DFT results

| Compound | Space group | Case | Functional | Ionization potential [eV] |
|---|---|---|---|---|
| rhombohedral Bi2SnTe4(10-110) slab | R-3m | outermost layer Te, subsurface Bi, from the bulk band edges | r2SCAN+rVV10 | 4.74 |
| monoclinic bismuth tetratitanate (Bi2Ti4O11) | C2/c | (100) surface plane, outermost layer half a plane of BiO, subsurface half a plane of O, half a plane of O, half a plane of BiO and Ti, from the bulk band edges | DFT-HSE06 | 7.00 |
| monoclinic AgF5Ni(010) slab | C2/c | outermost layer half a plane of F, subsurface 3 F, from the bulk band edges | DFT-HSE06 | 9.65 |
| Cs2B12H12 | Fm-3 | (110) surface, ending in H over 2 H, B and B2H2, from the bulk band edges | DFT-r2SCAN | 7.41 |
| rhombohedral Bi6SiTe10(0001) slab | R-3m | outermost layer Te, subsurface Bi, Te, Bi, Te, Te, Bi, Te and Si, from the bulk band edges | DFT-HSE06 | 5.20 |
| monoclinic rubidium copper trichloride (RbCuCl3) | C2/c | (100) surface plane, outermost layer RbCl, subsurface Cl, from the bulk band edges | DFT-r2SCAN | 5.84 |
| cubic GdPtSb(100) slab | F-43m | outermost layer GdSb, subsurface Pt, from the bulk band edges | DFT-HSE06 | 3.34 |
| monoclinic FeO6Sr2Ta(010) slab | P21/c | outermost layer 2 O, subsurface Sr2FeTaO2, from the bulk band edges | DFT-HSE06 | 7.23 |
| Ca3HfZr2N6 | C2/m | (11-2) surface, ending in 3 N over Ca3HfZr2, from the bulk band edges | DFT-HSE06 | 3.83 |
| barium monoferrite (BaFe2S4) | I4/m | (100) surface plane, outermost layer S, subsurface S and BaFe2, from the bulk band edges | DFT-r2SCAN | 5.93 |
| orthorhombic BaClO3V(101) slab | Pnma | outermost layer Cl, subsurface Ba, from the bulk band edges | DFT-r2SCAN | 7.11 |
| monoclinic Ba2CuO8P2(001) slab | C2/m | outermost layer O, subsurface O and Ba, from the bulk band edges | DFT-HSE06 | 6.90 |
| rhombohedral sodium hexafluoroarsenate(V) | - | (01-12) surface plane, outermost layer F, subsurface 2 F, from the bulk band edges | DFT-r2SCAN | 10.45 |
| TaVO5 | P4/n | (100) surface, ending in O over O and TaVO, from the bulk band edges | DFT-HSE06 | 8.79 |
| Mg2V3O8 | C2/m | (100) surface, ending in Mg over 2 O, from the bulk band edges | r2SCAN+U | 4.24 |
| ZnSb2F12 | P-1 | (011) surface, ending in F over F and F, from the bulk band edges | DFT-HSE06 | 12.51 |